Computed values

When 3R-CuO2Y (shear strain of +2.25% between the [0001] and [1-100] directions) is calculated with PBEsol (remark: doubtful), the effective mass of electrons is 0.65 m0.
When Ag2As2HgS6Zn (P1) is calculated with PBEsol, the effective mass of electrons is 0.57 m0.
When W4S7Te (Cm) (+1.6% uniaxial strain along [100]) is calculated with vdW-DF2, the effective mass of electrons is 0.66 m0.
When vacancy-ordered double perovskite cesium platinum iodide (biaxially strained by +1.6% in the (111) plane) is calculated with r²SCAN, the effective mass of electrons is 0.43 m0.
When titanium orthosilicate (P-3m1) (P = 4 GPa) is calculated with r²SCAN, the effective mass of electrons is 1.28 m0.
When HfN8Si5 (I-4) is calculated with PBE, the effective mass of electrons is 0.45 m0.
We ran PBE on AsCl6CuRb2 (P-3m1) and found that its effective mass of electrons is 0.59 m0.
We ran PBE+D3(BJ) on S4Se4Sn3Zr (P3m1) (biaxially strained by +2.4% in the (0001) plane) and found that its effective mass of electrons is 0.52 m0.